Computed values

compound & symmetry & system & theory & result \\
\hline
Al$_{4}$AgIrSc$_{2}$ & Amm2 & -1% biaxial strain in the (010) plane & r2SCAN & lattice constant a 6.736 Å; lattice constant b 4.230 Å; lattice constant c 9.723 Å; density 5.969 g/cm³; mean distance to the nearest neighbour 2.590 Å; shortest distance from Sc to its first shell of neighbours 2.722 Å \\
Cu$_{2}$CaSiSe$_{3}$Te & Amm2 & Cm order with 41% unlike pairs & PBEsol & formation energy -0.58 eV/atom \\
Ga$_{2}$MgSSe$_{3}$ & P1 & +1% uniaxial strain along [001] & PBEsol+D3 & energy relative to the unstrained cell 0.404 meV/atom; uniaxial stress, positive in tension 0.556 GPa \\
Ni$_{2}$Y$_{7}$TeSe & Imm2 & +1% uniaxial strain along [001] & r2SCAN & computed band gap 0.00 eV \\
Ni$_{2}$CeMgP$_{2}$ & P$\bar{3}$m1 & - & SevenNet-l3i5 (machine-learned potential) & bulk modulus 132 GPa \\
Hg$_{2}$PbSTe$_{2}$ & P3m1 & - & SG4 & volume 32.1 Å³/atom \\
Pd$_{4}$Co$_{2}$Fe$_{2}$As$_{3}$P & Fmm2 & +3.6% shear strain between [010] and [001] & HSE06 & density of states within about 0.4 eV of the Fermi level 0.395 states/eV per atom; energy relative to the unstrained cell 2.109 meV/atom; shear stress 1.398 GPa \\
IrRh2Pt12 & I4/m & at 10 GPa & vdW-DF3-opt2 & volume 14.5 Å³/atom \\